{"formula": "amorphous indium gallium zinc oxide with an atomic ratio of In:Ga:Zn = 1:1:2", "case": "O atom (neighbours Zn at 1.98 Å (which has 4 O), Zn at 1.99 Å (4 O), In at 2.10 Å (5 O), In at 2.38 Å (6 O); 2.43 Å from the defect) at an O vacancy (charge +1; the missing O was bonded to 1 In and 2 Zn; nearest metals Zn at 1.7 Å, Zn at 2.2 Å, In at 2.2 Å, Zn at 2.8 Å and In at 3.2 Å)", "xc": "r²SCAN", "remark": "not checked against measurements; a learned potential made the glass; it may ionize in a larger cell; this form is never the stable one in HSE06", "¹⁷O isotropic hyperfine coupling constant [MHz]": -38.9, "principal ¹⁷O hyperfine coupling constant of smallest magnitude [MHz]": -32.0, "principal value of A(¹⁷O) with the second-largest magnitude [MHz]": -32.1, "¹⁷O hyperfine coupling Azz (largest-magnitude principal value) [MHz]": -52.7}